crystal & symmetry & case & method & remark & result \\
\hline
a-In-Zn-O (cation ratio In:Zn = 5:1) & - & O atom (bonded to 3 In and 1 Zn; 2.61 Å from the defect) at interstitial H (charge -1; as H on metal; nearest metals In at 1.9 Å, In at 1.9 Å, In at 2.1 Å, In at 3.0 Å and In at 3.2 Å) & r2SCAN & not checked against measurements; a learned potential made the glass; usually not the lowest form at this charge; without the cell's charged background, about 0.2 eV higher per unit of positive charge; with the core hole its sign may differ & O 1s BE shift (initial state only) vs. mean O BE of the defect-free film 0.33 eV; initial-state contribution to the O 1s binding energy shift, referenced to the same atom with no defect present 0.02 eV \\
gas-phase dissociation AlPhCl2 → AlPhCl + Cl & - & - & r2SCAN-D4//ωB97X-D3(BJ) & not checked against measurements & bond dissociation energy D_0 5.05 eV \\
gaseous SbO(OH)⁺ & - & doublet, cation of: hydroxooxoantimony & ωB97X-D3(BJ) & - & Sb partial atomic charge (Hirshfeld) 1.09 e; Hirshfeld (stockholder) charge of the terminal O directly attached to the central Sb -0.09 e; OH group charge (Hirshfeld) 0.00 e; Hirshfeld spin population on the Sb atom 0.01; Hirshfeld spin on the terminal O bound directly to the central Sb 0.94; spin population (Hirshfeld) of the hydroxido ligand 0.04 \\
amorphous In-Ga-Zn-O (In:Ga:Zn = 2:2:1) & - & O atom (neighbours Zn at 1.94 Å (which has 4 O), In at 2.14 Å (6 O), In at 2.22 Å (5 O), Ga at 2.24 Å (5 O)), sample 1, generated by quenching, no defect introduced, smeared by 1 eV, energy axis anchored to the peak position measured for ZnO & LAK with a full core hole on r2SCAN geometries & not checked against measurements; a learned potential made the glass & σ_peak (O K-edge absorption, 1st of 4 peaks) 0.92 Mb; oxygen K-edge photoabsorption cross section at peak 2 of 4 0.82 Mb; σ_peak (O K-edge XAS, peak 3 of 4) 0.75 Mb; σ_peak (O K-edge, peak 4 of 4) 0.34 Mb \\
the reaction Al(C2H5)3* → Al(C2H5)2* + C2H5* on Al/Ni-terminated NiAl(110) precovered with 5.3 C2H5 per nm² & - & 0.94 nm² cell & RPBE//rev-vdW-DF2 & the layer rearranges into a lower form than its reference; an adsorbed state may be short-lived; counts from the reactant's rearranged layer; the top may be too high, as its layer is in a higher form than the reactant's; the reactant is unbound in this method, so this means little & forward activation barrier from the adsorbed reactant 3.74 eV \\
alpha-quartz O2Si & P3221 & hydrogen-hafnium pair (H(i)–Hf(Si)), spin magnetic moments of 0 and 1 μB in charge states +1 and 0, respectively & r2SCAN & one charge is never the lowest (negative U); such barriers missed their lab check, and real ones can be far lower & electron capture barrier from Marcus theory (initial charge state +1) 0.00 eV; classical activation energy for hole capture at charge 0, from the CC diagram 1.17 eV; Marcus hole-capture barrier, q = 0 1.32 eV \\
aqueous [MoOF3(OH)(H2O)] complex & - & distorted coordination octahedron, total spin 0 & B3LYP-D4/C-PCM with no outer waters & - & largest harmonic vibrational wave number ν̃ 3819 cm^-1 \\
amorphous InGaZnO4 & - & O atom (bonded to 2 In and 1 Ga; 3.22 Å from the defect) at an O vacancy (charge +2; the missing O was bonded to 2 In and 1 Ga; nearest metals In at 2.3 Å, Ga at 2.9 Å, In at 3.0 Å, Ga at 3.7 Å and Ga at 3.8 Å) & LAK on r2SCAN geometries & such values missed their lab check; a learned potential made the glass & ¹⁷O QCC (C_Q) 5.26 MHz \\
SiH3 adsorbed on bare cubic TaN(100), distorted & - & coverage 0.65 per nm², intact & vdW-DF2 & the thin slab distorts; the surface is metastable, as it has a lower form; at best metastable, as a reacted form is lower in r2SCAN+rVV10 & shortest interfacial Si-Ta bond, adsorbate Si to substrate Ta 2.65 Å \\
dissociative electron attachment to gas-phase As(O)H2 yielding As(O)H⁻ + H & - & - & B2GP-PLYP-D3(BJ)//ωB97X-D3(BJ) & not checked against measurements & reaction threshold energy from thermochemistry at 0 K 0.15 eV \\
reactant complex of the gas-phase abstraction Ir(MeCp)(chd) + CH3 → Ir(cyclo[CH2CHCHCHCHCH])(MeCp) + CH4 & - & doublet; chd: 1,3-cyclohexadiene & ωB97M-V//ωB97X-D3(BJ) & not checked against measurements & ΔH_298 with respect to the isolated reactants -5.0 kJ mol⁻¹ \\
one Pd atom on a free-standing 1H-WSe2 sheet with a WSe3 vacancy complex cut from the top side, three Se neighbours of the missing W being absent & - & - & RPBE on r2SCAN+rVV10 geometries & not checked against measurements; leaving the opening costs more & energy barrier for penetration through the sheet from above, measured from the landing site 0.60 eV; penetration barrier through the sheet from the most stable site 0.76 eV \\